Simulation summary

[r2SCAN+rVV10] hexagonal KAcS2 (P6_3/mmc, #194): bulk modulus = 38 GPa
[Boltzmann equation in PET-MAD, on a structure that the potential relaxed and DFT didn't] cubic ordered Mg0.75Cd0.25Po (P-43m, #215), temperature: 300: share of the lattice thermal conductivity that is tunnelling between modes at 300 K by the Boltzmann equation in a learned potential = 1.59 %, share of the heat-carrying phonons' scattering that is by four-phonon collisions at 300 K by the Boltzmann equation in a learned potential = 19.9 %, free path beyond which half of the heat is carried at 300 K by the Boltzmann equation in a learned potential = 267.5 nm, lattice thermal conductivity along a at 300 K by the Boltzmann equation in a learned potential = 6.32 W/(m K), lattice thermal conductivity along b at 300 K by the Boltzmann equation in a learned potential = 6.32 W/(m K), lattice thermal conductivity along c at 300 K by the Boltzmann equation in a learned potential = 6.32 W/(m K)
[DFT-r2SCAN] monoclinic Cs2RbGaOS2 (P2_1/c, #14): energy of formation = -1.5 eV/atom
[DFT-r2SCAN] orthorhombic Rb5AlO4 (Pca2_1, #29): computed band gap = 2.0 eV
[r2SCAN+rVV10] rhombohedral Y15Bi4Mg5AsSe15 (R-3m, #166): density = 5.85 g/cm³, energy above competing phases = 121 meV/atom, cohesive energy = 4.81 eV/atom, states at Fermi level = 0.35 per eV per atom
[r2SCAN+rVV10] rhombohedral TlScS2 (0001) (R-3m, #166): surface energy = 0.3 J/m2
[DFT-r2SCAN] rhombohedral Li3BO (R-3m, #166): volume = 10 Å³/atom
[DFT-r2SCAN] ZnSc2S4 thiospinel (100): surface energy = 0.6 J/m2
[r2SCAN+rVV10] Li2Sr5Ca10Si4S18 (R-3m): shear modulus = 37 GPa, Young's modulus = 92 GPa
[r2SCAN+U] PbCu2MoO6 (Pbca): energy of formation = -1.3 eV/atom
[r2SCAN+U] CdZnMn2O4 (I-4), temperature: 300, grain: 50 (remark: without scattering by spins): lattice thermal conductivity in its best direction at 300 K by the Boltzmann equation in r2SCAN+U = 9.57 W/(m K), mean lattice thermal conductivity with one isotope of each element at 300 K by the Boltzmann equation in r2SCAN+U = 8.94 W/(m K), lattice thermal conductivity along a at 300 K by the Boltzmann equation in r2SCAN+U = 9.57 W/(m K), lattice thermal conductivity along b at 300 K by the Boltzmann equation in r2SCAN+U = 9.57 W/(m K), lattice thermal conductivity along c at 300 K by the Boltzmann equation in r2SCAN+U = 7.14 W/(m K)
[DFT-r2SCAN] trigonal HfAlCN (01-11) (P3m1, #156) (remark: may be polar): surface energy = 2.1 J/m2